{"compound": "hydroxylated α-Al2O3(0001) surface with 5.1 terminal and 5.1 bridging OH groups per nm²", "system": "surface O atom (bonded to 3 Al; 2.4 Å below the adsorbate-free surface's top heavy atom) beside reacted HNMe2 (turned into C2H8N (with H from the slab, with no bond to the surface)), surface concentration Γ = 0.73 nm⁻²", "method": "r2SCAN+rVV10", "remark": "other products may be lower", "d_min(O–Al) [Å]": 1.74, "longest O–Al bond length [Å]": 1.87}